Q: What does DFT-PBEsol give for the solute Ag on the (111) surface of nickel [Fm-3m, cubic] (Ag_Ni substitution in the A-step edge row, unreconstructed (557) vicinal with 12.0 Å wide terraces, 1 Ag per 7.3 Å of step)?
A: The height h above the ideal (unrelaxed) step edge is 0.22 Å, the in-plane offset Δx from the unrelaxed step edge in the step-down direction is 0.15 Å and the minimum Ag-Ni distance is 2.55 Å.

Task: estimate the DFT-PBEsol result for adsorbed atomic N on the (111) surface of copper [Fm-3m, cubic] ((557) vicinal, no reconstruction, ⟨110⟩/{100} steps, terrace width 12.4 Å, N at step sites 7.6 Å apart along the edge, coordination: 2 Cu_edge + 2 Cu_foot).
Answer: height h above the ideal (unrelaxed) step edge -0.67 Å, in-plane offset Δx from the unrelaxed step edge in the step-down direction 1.03 Å and minimum N-Cu distance 1.87 Å

Q: What does DFT-PBEsol give for adsorbed atomic N on the (0001) surface of ruthenium [P63/mmc, hexagonal] (unreconstructed vicinal (01-19) surface with alternating A and B steps, mean terrace width 10.5 Å, N in an hcp site at the close-packed B step (triangular microfacet), bound to 2 terrace and 1 step-foot Ru atoms, one N per 8.1 Å of step length)?
A: The height h above the ideal (unrelaxed) step edge is -1.06 Å, the in-plane offset Δx from the unrelaxed step edge in the step-down direction is 2.42 Å and the minimum N-Ru distance is 1.91 Å.